First-principles data

[rev-vdW-DF2] elementary step CH3CH(CH2)CH3* → CH3C(CH2)CH3* + H* on the Al/Cu-terminated θ-CuAl2(101) surface: stretched C-H bond length in the TS geometry (bond breaking) = 1.70 Å, ν_imag of the transition state (magnitude, slab frozen) = 583 1/cm, net Bader charge on the adsorbate in the activated complex = -0.73 e, ZPE correction to the forward barrier = -0.16 eV
[TASK] near-interface C_Si centre for SiO2 on the polar faces of 4H-SiC, interface model 3, 3.2 Å into 4H-SiC from interface 1 (Si face, (0001), 4H-SiC/SiO2), site bonded to 4 C (remark: one site in one model; one charge is only metastable; the same calculation in HSE06 missed its lab check): trap energy E_T − E_V for the +1/0 transition, with E_V of 4H-SiC = -0.12 eV
[HSE06 on r2SCAN geometries] amorphous InZnO_x (In/Zn = 1/2), O atom (bonded to 2 In and 2 Zn; 1.93 Å from the defect) at interstitial H (charge +1; as a hydroxyl; nearest metals Zn at 2.3 Å, Zn at 2.5 Å, In at 2.7 Å, In at 2.7 Å and In at 2.7 Å) (remark: such values missed their lab check; a learned potential made the glass): electric quadrupole coupling constant C_Q of the O-17 nucleus = 2.16 MHz
[LAK on r2SCAN geometries] amorphous In-Ga oxide (In:Ga = 1:2), O atom (bonded to 3 Ga; 3.37 Å from the defect) at interstitial H (charge +1; as a hydroxyl; nearest metals Ga at 2.4 Å, Ga at 2.4 Å, Ga at 3.0 Å, Ga at 3.1 Å and In at 3.4 Å) (remark: such values missed their lab check; a learned potential made the glass): electric quadrupole coupling constant C_Q of the O-17 nucleus = 6.01 MHz
[r²SCAN] amorphous InZnO_x (In/Zn = 2/1), 11 O atoms (those within 4 Å of the defect) at an O vacancy (charge 0; the missing O was bonded to 3 In; nearest metals In at 1.3 Å, In at 1.7 Å, In at 3.4 Å, Zn at 3.5 Å and In at 3.5 Å) (remark: not checked against measurements; a learned potential made the glass; the structure isn't a minimum in HSE06; it may ionize in a larger cell; includes a lasting rearrangement of the glass): average defect-induced change in the initial-state O 1s binding energy of the same atoms = -0.28 eV
[HSE06 on r2SCAN geometries] GaAs [F-43m, No. 216], V_Ga at the As core of the perfect 60° dislocation, Burgers vector 1/2⟨110⟩, line along ⟨110⟩, glide plane (111), core structure: glide set, with a 5/7 ring and a single period, one defect per 16.0 Å of line (remark: not checked against measurements; includes the potential of a charged line, which depends on the cell): core-site defect level (+1/-1) above bulk E_v = 0.73 eV
[r2SCAN+rVV10] bixbyite In2O3(111) with a bridging hydroxyl coverage of 3.4 OH/nm², reaction O-ZnCl* + H2O → O-Zn(OH)* + HCl (co-reactant's ligand exchange; following O-H* + ZnCl2 → O-ZnCl* + HCl; the grafted Zn is bonded to one O and one OH of the surface), surface supercell of 1.78 nm²: bond distance of the new Zn-O bond in the product state = 1.79 Å
[rev-vdW-DF2] tin incorporated at one Al lattice site 2.9 Å beneath the NiAl(100) surface (Al-terminated): Sn height above the topmost atoms of the clean surface = -2.80 Å, shift of Sn from its lattice site = 0.05 Å, shortest Sn–Ni distance = 2.59 Å, shortest Sn–Al distance = 2.92 Å, Bader charge on Sn = 0.09 e, maximum relaxation distance of any host atom = 0.14 Å
[r²SCAN] Zr-site B in amorphous Ru50Zr50, arithmetic mean over sites (remark: a learned potential made the glass): Bader charge of B = -0.43 e, volume assigned to boron by Bader partitioning of the charge density = 10.0 Å³, magnetic moment on B = 0 Bohr magnetons, nearest-neighbor distance of B = 2.07 Å
[ωB97M-V/SMD//B3LYP-D4] intermediate in the aqueous cleavage of the Si-H bond of Si(SiH3)3-H (a cluster model of silicon) by HF, 2 further explicit waters, etchant at 1 mol/L, associative path; at this point: adduct: Wiberg index of the scissile Si–H bond to the leaving group = 0.85, IAO net charge q(Si) of the central atom = 0.46 e, intrinsic atomic orbital (IAO) charge of the departing hydrogen = -0.19 e, WBI(Si–F, new bond) = 0.34
[r2SCAN+rVV10] 3-atom Ta nanocluster on the (101) face of α-cristobalite SiO2 carrying 2.4 Me3SiO groups/nm² and 2.4 OH groups/nm², minimum-energy surface-parallel geometry (remark: may include a change of the surface itself; an atom lies within the surface; the flat form may be barely stable, or a saddle; the flat form isn't level): shortest Ta-Ta internuclear distance in the cluster = 2.44 Å, shortest distance to a surface H atom = 2.07 Å, total Bader charge of the cluster = 1.23 e, μ_spin(cluster), Hirshfeld = 0.8 Bohr magnetons, cluster–substrate binding energy excluding the relaxation of the detached cluster (positive = bound) = 2.25 eV
[r²SCAN] fcc Cu Σ9 (114)[1-10] symmetrical tilt grain boundary with In impurity, areal solute density 1/1.08 nm⁻² (remark: not checked against measurements): free-surface segregation energy, ΔE_seg^FS, relative to substitutional solute in bulk Cu, with the solute where cleavage leaves it (negative = segregation favored) = -1.16 eV
[HSE06-D3(BJ)//r2SCAN+rVV10 with a ωB97M-V cluster correction] H-terminated Ge(111) (one H per surface Ge atom), etch step (*Ge)SiHF2 + HF(g) + H2O(g) → *GeH + H2O(g) + SiHF3(g) (HF breaking the last Si-Ge back bond, with H2O as the proton's relay), in-plane cell area of 1.25 nm² (remark: not checked against measurements): pre-reaction coadsorption energy of the two molecules (negative values indicate binding) = -0.73 eV
[B3LYP-D4/C-PCM] the second intermediate in the aqueous cleavage of the Si-O bond of Si(OH)3-OPO(OH)2 (a cluster model of phosphosilicate glass) by H2F3⁻, 3 further explicit waters, etchant at 1 mol/L, associative path; at this point: adduct: Si–O distance to the leaving group = 1.807 Å, new Si–F bond length = 1.713 Å, entering group–reaction centre–leaving group bond angle = 175 degrees
[DD-r2SCAN] ordered Hf0.5Zr0.5O2 [Pc, No. 7], sulfur on the oxygen site, O site, 2 Hf + 2 Zr neighbours at a mean 2.19 Å, net moment 1 μB at charge +5 and 0 μB at charge +4, metastable form at charge +4 (remark: it has rearranged away from the named sites; one charge is never the lowest (negative U); an unsure charge correction; one vibration describes it poorly; a lower structure may be missing; such values missed their lab check): Huang–Rhys factor S for relaxation in charge state +5 from the geometry of charge state +4 = 42, effective phonon energy ħΩ in charge state +5, along the +5/+4 configuration coordinate = 33 meV, Huang–Rhys factor S for relaxation in charge state +4 from the geometry of charge state +5 = 65, effective phonon energy ħΩ in charge state +4, along the +5/+4 configuration coordinate = 34 meV, emission bandwidth at 0 K for electron capture by a center of charge +5 = 0.46 eV
[PW6B95-D3(BJ)//ωB97X-D3(BJ)] intermediate complex in the gas-phase oxidative addition reaction of RhCl(PF3) with GeH4 yielding RhH(GeH3)Cl(PF3), multiplicity = 3, bonds present: both old and new (remark: not checked against measurements): 298 K enthalpy referenced to the isolated reactants = -57.1 kJ mol⁻¹
[r²SCAN] amorphous Ga-Zn oxide (Ga:Zn = 1:2), H atom (neighbours Ga at 1.54 Å (which has 3 O); nearest O at 2.68 and 2.71 Å) at an O vacancy holding one H (charge -1; as H on metal; the missing O was bonded to 1 Ga and 3 Zn; nearest metals Zn at 1.8 Å, Zn at 1.9 Å, Zn at 1.9 Å, Ga at 2.3 Å and Zn at 3.2 Å) (remark: such values missed their lab check, which had only other elements; a learned potential made the glass; metals trap two of the electrons, and in HSE06 such forms are almost never as stable as charge +1): C_Q(²H) = 0.080 MHz, asymmetry parameter of the nuclear quadrupole interaction = 0.04
[rev-vdW-DF2 on r2SCAN+rVV10 geometries] a-BN (sp²), reaction B-N + H2S → B-SH + H-N of one molecule with one B-N bond, for one 1.41 Å B–N bond chosen for its low-energy transition state, attacked B coordinated by 3 N, leaving N by 3 B, B–N–B angles 112° and 123° to that bond (remark: the same calculation in r2SCAN+rVV10 missed its lab check on reaction energies; the glass is a bond-switching model; other bonds change too; the attacked bond doesn't fully break): reaction energy relative to the gas-phase molecule and the pristine glass (negative = exothermic) = -0.23 eV
[transition-state theory with Eckart tunneling on r2SCAN-D4//ωB97X-D3(BJ)] the gas-phase silylation BBr3 + SiHCl3 → BBr2SiCl3 + HBr (remark: not checked against measurements): log₁₀ of the rate coefficient in cm³ molecule⁻¹ s⁻¹ at 100 °C in the high-pressure limit = -34.4, log₁₀ of the rate coefficient in cm³ molecule⁻¹ s⁻¹ at 200 °C in the high-pressure limit = -30.3, log₁₀ of the rate coefficient in cm³ molecule⁻¹ s⁻¹ at 300 °C in the high-pressure limit = -27.6, log₁₀ of the rate coefficient in cm³ molecule⁻¹ s⁻¹ at 400 °C in the high-pressure limit = -25.7
[GGA-PBEsol] (-111) facet of monoclinic HfO2 hydroxylated to 2.3 terminal and 2.3 bridging OH sites per nm², band of the antisymmetric Hf-O stretch of O bonded to four Hf (mixed with the symmetric Hf-O stretch of OH bonded to two Hf; Hf-O stretch of O bonded to C and Hf; one mode per cell) at the reacting site after the step O-H* + Hf(OMe)4 → O-Hf(OMe)3* + MeOH, simulation cell of 1.3 nm² (remark: the product may have lower forms): d_avg of the bonds involved in the stretching mode = 2.141 Å
[LAK on r2SCAN geometries] Ia-3 In2O3 with 9.5×10²⁰ I atoms/cm³ occupying 2.08% of the O positions, neutral dopants in a periodic supercell, undoped r2SCAN lattice parameters, without SOC (remark: not checked against measurements): E_F − E_CBM of the pure host at equal electron concentration with a homogeneous compensating background charge = 1.174 eV
[HSE06-D3(BJ)//r2SCAN+rVV10] AgCl surface with (100) orientation, reaction Ag(THF)* + Cl* → Ag vacancy + AgCl(THF)(g) at a top Ag atom (originally bonded to 4 Cl), cell area 1.81 nm² (remark: not checked against measurements; the whole slab distorted, so it may not be the real surface): E_des of the etch product = 2.58 eV
[LC-ωPBE] silicon dangling bond with back bonds to two oxygen atoms and one silicon atom near the interface of SiO2 with Si0.75Ge0.25(110) strained to match the silicon lattice, 1.4 Å into the amorphous SiO2 from interface 1, total charge 0, reaction: Si• + H2S → Si-SH + H (remark: one path at one site in one model; the bonds that change differ from those named; the released atom ends up bonded, not free; an end point may not be fully relaxed; not checked against measurements): energy of the reaction-path end point relative to the neutral dangling bond and H2S at infinite separation = -0.63 eV
[DD-PBE0 on HSE06 geometries] beta-Ga2O3, interstitial lithium next to nitrogen on the oxygen site, charge +1, spin 1/2, on the O site with 3 Ga at a mean 1.87 Å, about C1 symmetry, nucleus: Ga with 3 O at 1.84 to 1.87 Å and 1 N at 1.89 Å, 1.89 Å from the atom with the most spin (remark: the isotropic part lacks core polarization): ⁶⁹Ga isotropic hyperfine coupling = -125 MHz, dipolar hyperfine coupling T(⁶⁹Ga) (A∥ = A_iso + 2T) = 2.96 MHz
[LC-ωPBE-D3(BJ)/SMD//B3LYP-D4] acid hydrolysis of the Hf–N bond by aqueous H3O⁺ in the HfF3-NHHf(OH)3 cluster model of an oxidized hafnium nitride surface, with 3 extra water molecules treated explicitly, 1 mol L⁻¹ etchant, via hydrolysis (remark: this method missed its lab check; the metal has fewer neighbors than in many solids, so may react far more easily than its film; the metal may hold too few waters; ωB97M-V's barriers on metals are below measured ones; forms with a further bridge, which can be much lower, were left out): free energy of activation ΔG_act (25 °C, max. rise from reactants or any prior minimum) = 77.2 kJ mol⁻¹, log10 of the Eyring rate constant per bond (s⁻¹) at 25 °C and 1 M etchant = -0.7
[r2SCAN ΔSCF on r2SCAN+rVV10 geometries] bare Pt(111) surface, O atom (bonded to 3 Pt of the surface) of adsorbed atomic O, coverage 0.94 × 10¹⁴ cm⁻²: O 1s BE (vs. E_F, one-point calibration to experiment) = 529.90 eV
[r2SCAN+rVV10] silicon dangling bond with three oxygen back bonds near the interface between SiO2 and Si(001) (model 3), 3.6 Å into the amorphous SiO2 from interface 2, total charge 0, reaction: Si-H + H2O → Si-OH + H2 (remark: one path at one site in one model; not checked against measurements): E_IS − [E(neutral passivated site) + E(H2O, gas)] = -0.47 eV, transition state (TS) energy with the non-interacting neutral passivated defect and H2O gas molecule as the reference = 1.03 eV, ΔE of the final state (reference: passivated site alone at q = 0 and free H2O) = -1.16 eV
[r2SCAN+rVV10] polar Pca2_1 HfO2(111) slab between the (0001) faces of two ruthenium electrodes shorted together, 6 cation planes thick, hcp Ru strained to fit the film, abrupt single-domain model, polarization counted from cubic fluorite, with 1/2 H added for each outermost cation at its top interface, polarized toward the top interface, at the interface that the polarization points away from (remark: not checked against measurements): O(film)–Ru(electrode) contacts per unit interface area = 11.1 per nm², d_min(O_film–Ru_electrode) = 1.98 Å, ⟨d⟩ of O(film)–Ru(electrode) contacts = 2.20 Å, Hf(film)–Ru(electrode) contacts per unit interface area = 33.4 per nm², d_min(Hf_film–Ru_electrode) = 2.96 Å, ⟨d⟩ of Hf(film)–Ru(electrode) contacts = 3.44 Å
[ωB97M-V/C-PCM//B3LYP-D4 with no outer waters] displacement of 2 H2O from aqueous [Al(H2O)6]³⁺ by one C8H4O4²⁻ ion to form [Al(C8H4O4)(H2O)4]⁺, ligand, in any protonation state: phthalate (remark: the same calculation in ωB97M-V/SMD missed its lab check): log10 K_assoc at T = 25 °C = 33.8
[r²SCAN] cubic Y2O3 [Ia-3, No. 206], zirconium on the yttrium site, 6-fold O-coordinated Y site, mean distance 2.28 Å, total magnetic moment 1 μB for q = 0 and 0 μB for q = -1, metastable configuration for q = 0 (remark: such barriers missed their lab check, and real ones can be far lower): classical electron-capture energy barrier from the crossing of the configuration-coordinate curves, initial charge 0 = 0.17 eV
[GGA-PBEsol] antipolar orthorhombic (Pbca) HfO2 with Ga on 9.38% of the cation sites and P on 9.38% of the cation sites, stress-free, one quasi-random Hf26Ga3P3O64 cell (remark: not checked against measurements): relative energy (monoclinic phase = 0) = 164.6 meV per formula unit
[rev-vdW-DF2] CHCC adsorbed on Al/Co-terminated CoAl(110) precovered with 6.6 O per nm², 0.91 nm² cell: net charge of the adsorbed species by Bader analysis = -1.87 e, adsorption-induced work function change = -0.16 eV, highest harmonic vibrational frequency of the adsorbate = 3007 1/cm